Calculated properties

[DFT-PBEsol] Cu4As (space group I4/m), (1 0 1) surface, 9.3 Å thick layer: density of states N(E) averaged over approximately E_F ± 0.2 eV = 0.272 states/eV per atom
[rVV10] Pt2Ni (space group I4/mmm), (0 0 1) surface, 11.0 Å thick layer: density of states N(E) averaged over approximately E_F ± 0.2 eV = 1.300 states/eV per atom, electron spin polarization in an energy window around E_F = -51.03 %, largest on-site spin moment = 0.933 Bohr magnetons, orbital magnetic moment of the most magnetic element = 0.019 Bohr magnetons
[HSE03] AuCu2InSn4 (space group P-3m1), (10-10) surface, 11.3 Å thick layer: density of states N(E) averaged over approximately E_F ± 0.2 eV = 0.312 states/eV per atom
[DFT (LDA)] NiAs-type CoS, (10-10) surface, 8.6 Å thick layer: density of states N(E) averaged over approximately E_F ± 0.2 eV = 1.000 states/eV per atom